ωB97M-V//ωB97X-D3(BJ) gives the electron-attachment-induced cleavage of vapor-phase WCl₄Br into neutral WCl₃Br and the atomic chlorine anion (remark: not checked against measurements) a thermochemical onset at 0 K of -0.96 eV.
r2SCAN-D4//ωB97X-D3(BJ) gives the gas-phase dissociative ionization e⁻ + GeCl2Br → GeClBr⁺ + Cl + 2 e⁻ (remark: not checked against measurements) a thermochemical onset at 0 K of 11.91 eV.
CCSD(T)//ωB97X-D3(BJ) gives the gas-phase dissociative ionization e⁻ + Hmmp → CH3OCH2C(CH3)2⁺ + OH + 2 e⁻ (parent molecule: 1-methoxy-2-methyl-2-propanol) a thermochemical onset at 0 K of 10.89 eV.
CCSD(T)//ωB97X-D3(BJ) gives Cl⁻ formation from gaseous MgClI by electron-induced ion-pair dissociation, leaving MgI⁺ (remark: not checked against measurements) a thermochemical onset at 0 K of 8.61 eV.
CCSD(T)//ωB97X-D3(BJ) gives the electron-attachment-induced cleavage of vapor-phase WH₂F₂ into neutral WHF₂ and the atomic hydrogen anion (remark: not checked against measurements; a ground state's spin is unsure) a thermochemical onset at 0 K of 2.22 eV.
ωB97M-V//ωB97X-D3(BJ) gives the gas-phase dissociative ionization e⁻ + CH2(SiMe3)2 → (CH3)3SiCHSi(CH3)3⁺ (rearranged) + H + 2 e⁻ (parent molecule: bis(trimethylsilyl)methane) (remark: not checked against measurements) a thermochemical onset at 0 K of 10.16 eV.
ωB97M-V//ωB97X-D3(BJ) predicts that the gas-phase dissociative ionization e⁻ + GaCpMe → GaCp + CH3⁺ + 2 e⁻ (remark: not checked against measurements) has a thermochemical onset at 0 K of 9.97 eV.
CCSD(T)//ωB97X-D3(BJ) gives dissociative electron ionisation of an isolated MoF₃Cl₃ molecule giving neutral MoF₃Cl₂, Cl⁺ and 2 outgoing electrons (remark: not checked against measurements; some of this molecule's thresholds have a large triples correction) a thermochemical onset at 0 K of 14.51 eV.
CCSD(T)//ωB97X-D3(BJ) gives the gas-phase electron–AsF₂Cl collision process yielding the AsF₂⁺ fragment ion, a neutral Cl atom and 2 free electrons (remark: not checked against measurements) a thermochemical onset at 0 K of 12.48 eV.
r2SCAN-D4//ωB97X-D3(BJ) gives the gas-phase electron–ZrF₂(OH) collision process yielding the ZrF(OH)⁺ fragment ion, a neutral F atom and 2 free electrons (remark: not checked against measurements) a thermochemical onset at 0 K of 13.57 eV.
PBE0-D3(BJ)//ωB97X-D3(BJ) predicts that the gas-phase ion-pair formation e⁻ + ZnCl(OSiH3) → ZnCl⁻ + SiH3O⁺ (rearranged) + e⁻ (remark: not checked against measurements) has a thermochemical onset at 0 K of 8.40 eV.
PBE0-D3(BJ)//ωB97X-D3(BJ) gives the electron-attachment-induced cleavage of vapor-phase SiCl(OH) into neutral Si(OH) and the atomic chlorine anion (remark: not checked against measurements) a thermochemical onset at 0 K of 1.07 eV.
CCSD(T)//ωB97X-D3(BJ) predicts that the gas-phase reaction e + Zr(SH)₃ → SH⁺ + Zr(SH)₂ + 2e (remark: not checked against measurements; a ground state's spin is unsure) has a thermochemical onset at 0 K of 14.40 eV.
ωB97M-V//ωB97X-D3(BJ) predicts that the gas-phase dissociative ionization e⁻ + NiCpF → NiCp + F⁺ + 2 e⁻ (remark: not checked against measurements) has a thermochemical onset at 0 K of 22.54 eV.
ωB97M-V//ωB97X-D3(BJ) gives the gas-phase ion-pair formation e⁻ + SiMe3F → SiMe3⁺ + F⁻ + e⁻ (remark: not checked against measurements) a thermochemical onset at 0 K of 9.64 eV.
B2GP-PLYP-D3(BJ)//ωB97X-D3(BJ) gives the gas-phase dissociative ionization e⁻ + TiCp(OMe)3 → Ti(OMe)3 + Cp⁺ + 2 e⁻ (remark: not checked against measurements) a thermochemical onset at 0 K of 11.38 eV.
r2SCAN-D4//ωB97X-D3(BJ) gives the gas-phase ion-pair formation e⁻ + AlCl(NMe2)2 → Al(NMe2)2⁺ + Cl⁻ + e⁻ (remark: not checked against measurements) a thermochemical onset at 0 K of 7.99 eV.
ωB97M-V//ωB97X-D3(BJ) gives the gas-phase dissociative ionization e⁻ + HNsBu2 → CH3CH2CH(CH3)NH⁺ (rearranged) + CH3CHCH2CH3 + 2 e⁻ (parent molecule: di-sec-butylamine) a thermochemical onset at 0 K of 8.10 eV.
B2GP-PLYP-D3(BJ)//ωB97X-D3(BJ) gives the gas-phase electron–MoF₃ collision process yielding the MoF₂⁺ fragment ion, a neutral F atom and 2 free electrons (remark: not checked against measurements) a thermochemical onset at 0 K of 14.18 eV.
PBE0-D3(BJ)//ωB97X-D3(BJ) gives the gas-phase ion-pair formation e⁻ + AlMe2(CH2tBu) → AlMe(CH2tBu)⁺ + CH3⁻ + e⁻ (remark: not checked against measurements) a thermochemical onset at 0 K of 9.17 eV.
ωB97M-V//ωB97X-D3(BJ) gives the gas-phase DEA pathway from S(OH)₂ to the fragment anion OH⁻ and its neutral counterpart S(OH) (remark: not checked against measurements) a thermochemical onset at 0 K of 1.47 eV.
B2GP-PLYP-D3(BJ)//ωB97X-D3(BJ) predicts that the gas-phase ion-pair formation e⁻ + Hf(NMe2)(OH)3 → Hf(OH)3⁺ + NMe2⁻ + e⁻ (remark: not checked against measurements) has a thermochemical onset at 0 K of 9.98 eV.
ωB97M-V//ωB97X-D3(BJ) predicts that the gas-phase dissociative electron attachment e⁻ + tBuI → tBu⁻ + I (parent molecule: tert-butyl iodide) (remark: not checked against measurements) has a thermochemical onset at 0 K of 2.35 eV.
B2GP-PLYP-D3(BJ)//ωB97X-D3(BJ) gives the gas-phase ion-pair formation e⁻ + ZnMeCl → ZnMe⁺ + Cl⁻ + e⁻ (remark: not checked against measurements) a thermochemical onset at 0 K of 8.34 eV.